Calculated properties

When tetragonal Hf2Pt2InBi (space group I-42d) (300 K) is calculated with r2SCAN, the lattice thermal conductivity along the a axis is 8.9 W m⁻¹ K⁻¹, the b-direction phonon thermal conductivity kph is 8.9 W m⁻¹ K⁻¹ and the phonon thermal conductivity parallel to c is 8.0 W m⁻¹ K⁻¹.
We ran r2SCAN+rVV10 on MnGe2Se4 (space group R-3m) (at 600 K) (remark: metallic, and in good metals electrons carry most of the heat; the lattice part leaves out scattering by electrons, so may be too high) and found that its lattice thermal conductivity along the a axis is 2.6 W m⁻¹ K⁻¹ and its b-direction phonon thermal conductivity kph is 2.6 W m⁻¹ K⁻¹.
When hexagonal InTe (space group P-6m2) (300 K) is calculated with r2SCAN+rVV10, the lattice heat conductivity is 5.1 W m⁻¹ K⁻¹, the lattice thermal conductivity κl in the absence of isotopic disorder is 5.2 W m⁻¹ K⁻¹, the lattice thermal conductivity κL for 100 nm grains is 2.7 W m⁻¹ K⁻¹, the lattice component of thermal diffusivity is 4.5 mm²/s, the isochoric heat capacity per unit volume is 1.13 MJ/(m³ K) and the heat-capacity-weighted relative anharmonic linewidth (% of phonon frequency) is 1.1. Measurements on InTe (I4/mcm) find a thermal conductivity of 0.5 W/(m K) (300 K, lattice part, approximate).
We ran r2SCAN on LaPO4 (space group P21/c) (at 600 K) and found that its lattice thermal conductivity along the a axis is 2.4 W m⁻¹ K⁻¹, its b-direction phonon thermal conductivity kph is 1.8 W m⁻¹ K⁻¹ and its phonon thermal conductivity parallel to c is 2.1 W m⁻¹ K⁻¹.